DFT results

At the DFT-HSE06 level, interstitial oxygen near the interface between amorphous Al2O3 and the underlying amorphous InGa3Zn2O8 (3.6 Å into the amorphous Al2O3 from interface 1, bonded to 1 Al + 1 O at charge +1, bonded to 4 Al at charge -2) (remark: one site in one model; this method missed its lab check) shows an effective Hubbard correlation energy U of the defect at charge 0 of 1.27 eV and an effective Hubbard correlation energy U of the defect at charge -1 of -0.21 eV.
At the DFT-r2SCAN level, a Ga vacancy near the interface of pseudomorphic Al0.5Ga0.5N on GaN(0001) (6.2 Å into the GaN from interface 1, the Ga face, (0001), of GaN against Al0.5Ga0.5N, at a site bonded to 4 N) (remark: one site in one model; the defect moves or rebonds away from this site; a broken-symmetry spin state; the same calculation in HSE06 missed its lab check) shows an effective Hubbard correlation energy U of the defect at charge +2 of -0.37 eV and an effective Hubbard correlation energy U of the defect at charge +1 of 0.07 eV.
According to DFT-r2SCAN, a C vacancy near the SiO2 interface on both polar faces of 4H-SiC (model 3) (1.2 Å into the 4H-SiC from interface 1, the Si face, (0001), of 4H-SiC against SiO2, at a site bonded to 4 Si) (remark: one site in one model; not converged with the cell's size; the same calculation in HSE06 missed its lab check) has an effective Hubbard correlation energy U of the defect at charge -1 of 0.17 eV.
At the DFT-r2SCAN level, interstitial oxygen near the interface between amorphous HfO2 and the underlying amorphous In2O3 (2.4 Å into the amorphous HfO2 from interface 1, bonded to 1 Hf + 2 O at charge +2, bonded to 2 Hf + 2 In at charge -2) (remark: one site in one model; the defect moves or rebonds away from this site; its depth differs with its charge; the same calculation in HSE06 missed its lab check) shows an effective Hubbard correlation energy U of the defect at charge +1 of 0.61 eV.
According to HISS, V_Si near the Si2N2O/Si(001) interface (3.5 Å into the Si from interface 2, at a site bonded to 4 Si) (remark: one site in one model; a nearby site is lower; a lower state of another sort isn't counted; includes a wider rearrangement of the stack; the carrier is trapped on other atoms nearby; its rebonding leaves an atom further out short of a bond; not converged with the cell's size; the same calculation in HSE06 missed its lab check) has an effective Hubbard correlation energy U of the defect at charge 0 of 0.19 eV.
According to HISS, Ga substituting for As near the pseudomorphic In0.5Ga0.5As/InP(001) interface (1.0 Å into the In0.5Ga0.5As from interface 1, at a site bonded to 1 Ga + 3 In) (remark: one site in one model; not converged with the cell's size; the same calculation in HSE06 missed its lab check) has an effective Hubbard correlation energy U of the defect at charge +1 of 0.28 eV, an effective Hubbard correlation energy U of the defect at charge 0 of 0.57 eV and an effective Hubbard correlation energy U of the defect at charge -1 of 0.45 eV.
According to HISS, zinc substituting for hafnium near the interface of amorphous HfO2 on amorphous In3GaZn2O8 (0.9 Å into the amorphous HfO2 from interface 2, at a site bonded to 8 O) (remark: one site in one model; includes a wider rearrangement of the stack; involves a charge at which the stack's own anions bond to each other; not converged with the cell's size; the same calculation in HSE06 missed its lab check) has an effective Hubbard correlation energy U of the defect at charge +1 of -0.31 eV.